DFT results

4H-CSi, silicon–carbon divacancy, 4H polytype, charge -1, spin 1/2, on the quasi-cubic site of C and the quasi-cubic site of Si, about Cs symmetry, nucleus: C with 3 Si at 1.78 to 1.81 Å, 3.31 Å from the atom with the most spin, mean of 2 alike | r2SCAN on HSE06 geometries (remark: in a test radical the isotropic part was over 25% off the all-electron value) | ¹³C isotropic hyperfine parameter a_iso: 30.2 MHz | ¹³C anisotropic hyperfine parameter b (A∥ = a + 2b): 9.41 MHz